{"compound": "InB3N3As", "space_group": "Pmm2, #25", "method": "optB88-vdW", "CBM effective mass [m₀]": 0.57}